DFT results

Task: estimate the r2SCAN result for Mg2In2O5 [Pbam].
Answer: heat of formation -2.26 eV atom⁻¹

Task: estimate the r2SCAN result for Sr4GeS2(211) surface [I4_1/amd].
Answer: surface formation energy 0.66 J m-2

Task: estimate the r2SCAN result for the (010) surface of LaPtGa2 [Cmcm].
Answer: work function Φ 2.52 eV

Q: What does r2SCAN give for Ti10Ge5N18 [Cm]?
A: The K0 is 180 GPa.